First-principles data

Compound  Symmetry  Case  Theory  Remark  Result  measured
HfZrMo2Si2  Pmc21  -  DFT (PBEsol)  -  DOS within ~0.4 eV of EF 0.463 states/eV per atom  -
PtSTe  P-6m2  -  PBE+D3(BJ)  -  calculated density 9.583 g/cm3; avg. NN distance rNN 2.594 Å; unit cell dimension a 3.589 Å; lattice parameter c 11.02 Å; average Pt-site bond length (6 nearest neighbors) 2.594 Å  -
GeSi3O8  C2  +0.8% isotropic strain within the (001) plane  PBE+D3(BJ)  -  effective mass of electrons 0.58 mₑ  -
GaAl4P5  I-4m2  -0.5% isotropic strain within the (001) plane  PET-MAD-S 1.6 (machine-learned potential)  -  total energy per atom referenced to zero strain 0.406 meV per atom; direction-averaged in-plane stress σip (positive for tension) -0.638 GPa  -
MnCoPdNi  Pmm2  -  DFT (PBEsol)  -  DOS within ~0.2 eV of EF 0.853 states/eV per atom; mean carrier speed at the Fermi energy 2.691 10⁵ m/s; spin polarization near the Fermi level -37.43 %; highest spin magnetic moment among all atomic sites 3.224 μ_B  -
Si2GeN4  P21/m  uniaxial [100] strain of +2%  HSE06@PBE  -  calculated band gap Eg 5.4 eV  -
anatase-type SnO2  -  -3% isotropic strain within the (100) plane  DFT (PBEsol)  -  effective mass of electrons 0.24 mₑ  unstrained SnO2 (P42/mnm): electron mass 0.3 m_e (density-of-states)
Fe2CoPd  P4mm  -  DFT (PBEsol)  -  magnetic moment 1.9 Bohr magnetons per atom  -
Tl3AsS3  R3m  at 0.5 GPa  GLLB-SC  -  effective mass of electrons 0.36 mₑ  -
Mo4S5SeTe2  P3m1  at 2 GPa  rev-vdW-DF2  -  volume 19 A^3/atom  -
NaGaSTe  R3m  -  DFT (PBEsol)  -  calculated density 3.549 g/cm3; avg. NN distance rNN 2.412 Å; unit cell dimension a 4.258 Å; lattice parameter c 22.57 Å; average Na-site bond length (3 nearest neighbors) 2.622 Å  -
Ge3SiO8  C2  -0.8% biaxial strain in the (010) plane  DFT (PBE)  -  unit cell dimension a 7.147 Å; lattice parameter b 7.222 Å; lattice parameter c 7.146 Å; calculated density 3.367 g/cm3; avg. NN distance rNN 1.709 Å; shortest Si–neighbor distance in the first coordination shell 1.635 Å  -
Fe3Ni5Zn2  P4/mmm  -  PET-OMat-S (machine-learned potential)  -  VRH shear modulus G 73.63 GPa; polycrystalline Young's modulus (Hill) 191.7 GPa; C11 265.7 GPa; C12 69.06 GPa; C13 140.3 GPa; C33 226.3 GPa  -
Li2Pb2Mg2O5  P-3m1  -  revTPSS  doubtful: it includes the strain energy of another functional's geometry  ΔHf -1.8 eV atom⁻¹  -
LaZn2AlAs  P4/nmm  -  DFT (PBEsol)  -  volume 20 A^3/atom  -
Mn2OSe  P-4m2  +1% isotropic strain within the (001) plane  DFT (PBEsol)  -  volume 16 A^3/atom  -